Calculated properties

SrMgH4 (Cmc21) / HSE / computed lowest direct bandgap: 4.27 eV / ρ_calc: 2.59 g/cm³ / energy relative to competing phases: -6 meV per atom
TiNiSi-type SnPdYb / r²SCAN / ρ_calc: 10.01 g/cm³ / energy relative to competing phases: -79 meV per atom / atomization energy per atom: 4.02 eV per atom / total density of states (TDOS) at EF: 0.91 per eV per atom
BeZnGe2O6 (No. 21) / r²SCAN / magnetic moment: 0.00 μB per atom
SrLaBS4 (P21/m) / r²SCAN / computed band gap: 2.50 eV
BaYAu2Si2 (P-3m1) / r²SCAN / formation energy per atom: -0.80 eV per atom
Sc2IrAu (Fm-3m) / r²SCAN / solar-weighted absorptance of a planar surface: 39 % / negative of the ratio of the real to the imaginary part of the permittivity at 633 nm: 0.53 / R at 633 nm: 55 % / visible light transmittance of a film 10 nm thick: 50 % / 633 nm reflectivity contrast between light polarizations: 0 points / principal plasma energy ratio ħω_p,mid/ħω_p,max: 1
BiLiTe2 (No. 166) / rev-vdW-DF2 / ρ_calc: 6.67 g/cm³ / energy relative to competing phases: 4 meV per atom
Ge2SiH (No. 166) / r2SCAN+rVV10 / magnetic moment: 0.00 μB per atom
RuW5Ta2 (No. 123), pair: Ta W / PET-MAD, in a cluster expansion on structures that the potential relaxed and DFT didn't / order–disorder temperature TOD from a cluster expansion (CE) of ML-potential energies: 2388 K / antisite concentration at 1000 K from a cluster expansion fitted to a machine-learned potential: 6.7 % / energy of ordering from the cluster expansion of a machine-learned force field: 111 meV per atom
BiHF6 (No. 2) / r2SCAN+rVV10 / ρ_calc: 5.31 g/cm³ / energy relative to competing phases: 18 meV per atom / atomization energy per atom: 3.16 eV per atom
BaIn2Se4 (Pnma) / r2SCAN+rVV10 / ρ_calc: 6.06 g/cm³ / energy relative to competing phases: 41 meV per atom / atomization energy per atom: 3.83 eV per atom
CuLuSe2 (No. 156) / r2SCAN+rVV10 / shear modulus: 32 GPa / elastic modulus (E): 83 GPa